DFT results

transition-state theory with Eckart tunneling on PW6B95-D3(BJ)//ωB97X-D3(BJ) predicts that the vapor-phase conversion of ZrCl₄ and Zn(C₂H₅)₂ into Zr(C₂H₅)Cl₃ and Zn(C₂H₅)Cl by exchange of ligands (remark: not checked against measurements; overstated, as the saddle lies below the reactants) has a log10 of the rate constant in cm³ molecule⁻¹ s⁻¹ (100 °C, high-pressure limit) of -12.7, a log10 of the rate constant in cm³ molecule⁻¹ s⁻¹ (200 °C, high-pressure limit) of -13.2, a log10 of the rate constant in cm³ molecule⁻¹ s⁻¹ (300 °C, high-pressure limit) of -13.6 and a log10 of the rate constant in cm³ molecule⁻¹ s⁻¹ (400 °C, high-pressure limit) of -13.8.